Within r²SCAN, Al6ZnCu10 (P-31m, #162) is found to have an electrons per atom (filled shells, Cu 3d) of 9.7, a band centre from the Fermi level (filled shells, Cu 3d) of -3.83 eV, an electrons per atom (filled shells, Zn 3d) of 9.9, a band centre from the Fermi level (filled shells, Zn 3d) of -8.07 eV, an electrons per atom (filled shells, Al 3p) of 2.8 and a band centre from the Fermi level (filled shells, Al 3p) of -4.22 eV.
Within r²SCAN, AlCuNi6 (P4/mmm, #123) is found to have an interband ε2 (0.5 eV) of 69, an interband ε2 (0.75 eV) of 70, an interband ε2 (1 eV) of 51, an interband ε2 (1.25 eV) of 36, an interband ε2 (1.5 eV) of 25 and an interband ε2 (2 eV) of 19.
Within r2SCAN + SOC, C16H13NO3S2 (P2_1, #4) is found to have a valence spin splitting of 0.00 meV and a conduction spin splitting of 0.00 meV.
Within r²SCAN, Al5Ag4Ca2 (Immm, #71) is found to have an electrons per atom (filled shells, Ag 4d) of 9.8, a band centre from the Fermi level (filled shells, Ag 4d) of -5.60 eV, an electrons per atom (filled shells, Al 3p) of 2.7 and a band centre from the Fermi level (filled shells, Al 3p) of -2.88 eV.
Within r²SCAN, Mn2Hf (R-3m, #166) is found to have a calculated band gap of 0.00 eV.
ZnCs2I4 (Pnma, #62) was studied in r2SCAN+rVV10, where its volume equals 45.1 Å³/atom.
V2PaThO8 (I-4, #82) was studied in HSE06, where its sizes of the largest moments within atomic spheres (V) equals 1.48 μB.
PtPd2Mg3Sc3 (P-62m, #189) was studied in r²SCAN, where its permittivity at 633 nm (ε1) equals -8.2 and its permittivity at 633 nm (ε2) equals 14.
Within r2SCAN+rVV10, AlSHSe (Cm, #8) is found to have a mean Bader charge (Al) of 2.25 e, a mean Bader charge (H) of 0.03 e, a mean Bader charge (Se) of -1.49 e and a mean Bader charge (S) of -0.79 e.
Na2SiS3 (P2_1/c, #14) was studied in r2SCAN shifted to the HSE06 gap, where its refractive index at 589 nm (at 36° from c) equals 2.04, its refractive index at 589 nm (at 12° from a) equals 2.06 and its refractive index at 589 nm (along b) equals 2.07.
Within r²SCAN, Ni9CoCr2 (P4/mmm, #123) is found to have a volume of 10.9 Å³/atom.
CsGeBr2F (Cm, #8) was studied in r2SCAN+rVV10, where its field gradient Vzz (F) equals 10.5 ×10²¹ V/m² and its field gradient's asymmetry (F) equals 0.01.
FeCo3S4 (P-43m, #215) was studied in r²SCAN, where its mean spins with what they induce (Co) equals 2.07 μB and its mean spins with what they induce (Fe) equals 3.22 μB.
Within r2SCAN+rVV10, As2O3 (P2_1, #4) is found to have a mean Bader basin volume (As) of 17.2 Å³ and a mean Bader basin volume (O) of 15.0 Å³.
TiPbO3 (R-3c, #167) was studied in r2SCAN shifted to the HSE06 gap, where its calculated onset above band gap equals 0.63 eV, its onset of direct absorption at 10 per μm equals 3.87 eV, its direct absorption at 589 nm equals 0.00 per μm and its efficiency of an ideal solar cell 0.5 μm thick by direct absorption equals 2.5 %.
Ag8Se2S (Cm, #8) was studied in r²SCAN, where its mean Bader basin volume (Ag) equals 18.4 Å³, its mean Bader basin volume (Se) equals 23.8 Å³ and its mean Bader basin volume (S) equals 20.5 Å³.
CdCuLa2As2O2 (P-4m2, #115) was studied in r²SCAN, where its mean Bader charge (La) equals 2.02 e, its mean Bader charge (Cu) equals 0.19 e, its mean Bader charge (Cd) equals 0.44 e, its mean Bader charge (As) equals -0.98 e and its mean Bader charge (O) equals -1.35 e.
Al3Zn2Mg (Immm, #71) was studied in r²SCAN, where its colour CIELAB (L*) equals 90, its colour CIELAB (a*) equals -1, its colour CIELAB (b*) equals -4 and its colour CIELAB (C*) equals 4.
Within r2SCAN+rVV10, Hg3CsCl7 (C2/m, #12) is found to have an electron mass (at 14° from [10−1]) of 0.32 m_e, an electron mass (along b) of 0.64 m_e and an electron mass (at 2° from [101]) of 0.89 m_e.
Within r²SCAN, AlRhY2 (P2_1/m, #11) is found to have an electrons per atom (filled shells, Y 4d) of 1.9, a band centre from the Fermi level (filled shells, Y 4d) of -1.84 eV, an electrons per atom (filled shells, Rh 4d) of 8.4, a band centre from the Fermi level (filled shells, Rh 4d) of -2.66 eV, an electrons per atom (filled shells, Al 3p) of 2.3 and a band centre from the Fermi level (filled shells, Al 3p) of -2.04 eV.
Y2O2Te (Fddd) was studied in r²SCAN, where its electron mass (along c) equals 0.58 m_e, its electron mass (along a) equals 0.68 m_e and its electron mass (along b) equals 1.5 m_e.
ZnCu2PtTi (P2_1/m, #11) was studied in r²SCAN, where its interband ε2 (3 eV) equals 18 and its interband ε2 (5 eV) equals 7.2.
Within r²SCAN, Zn3RhBa2 (Fmmm, #69) is found to have a formation energy of -0.26 eV/atom.
C12H6Cl2N4O5 (P-1) was studied in r2SCAN+rVV10 shifted to the HSE06 gap, where its onset of direct absorption at 1 per μm equals 3.07 eV, its calculated onset above band gap equals 0.03 eV, its onset of direct absorption at 10 per μm equals 3.15 eV, its direct absorption at 589 nm equals 0.00 per μm and its efficiency of an ideal solar cell 0.5 μm thick by direct absorption equals 3.7 %.